Calculated properties

cubic Sr₆ZrO₈ (strontium zirconium oxide) (Fm-3m), +3% uniaxial strain parallel to [111] | HSE06 | calculated electronic band gap 5.16 eV
tetragonal ordered CsSr₀.₅Ca₀.₅IBr₂ (I4/mmm) | M06-SX | calculated electronic band gap 5.20 eV
rhombohedral ordered PbS₀.₂₅Se₀.₅Te₀.₂₅ (R3m), under biaxial strain of +3% in the (11-20) plane, other dimensions fixed | r2SCANh | calculated electronic band gap 1.29 eV
monoclinic ordered Mg₀.₅Hg₀.₅Se (P2₁/m) | PBEsol+D3(BJ) | calculated electronic band gap 0.46 eV
hexagonal SrPdAg₄ intermetallic (P-6m2), -1% (10-10) biaxial strain | HSE06 | calculated electronic band gap 0.00 eV
orthorhombic Cd1 Cu2 S2 Si1 Te2 (Fmm2), 2 GPa | evGW0@r2SCAN | calculated electronic band gap 1.14 eV
orthorhombic Ta₂PtPd intermetallic (Cmmm) | optB88-vdW | calculated electronic band gap 0.00 eV
monoclinic Sr₂AgAuO₄ (strontium silver gold oxide) (C2/m), +0.5% (100) biaxial strain | r2SCAN | calculated electronic band gap 1.02 eV
CaH4O2BrCl (Cm), on the lattice of SrH4O2BrCl | PBEsol | calculated electronic band gap 4.72 eV
trigonal Ge1 Si4 Sn1 (P3m1) | HSE06 | calculated electronic band gap 0.69 eV
orthorhombic O6 Ra2 Sb1 Y1 (Immm), lattice fixed to that of Ra₂YBiO₆ | HSE06 | calculated electronic band gap 4.73 eV
tetragonal CaHfN₂ (calcium hafnium nitride) (I4₁/amd) | r2SCAN | calculated electronic band gap 0.29 eV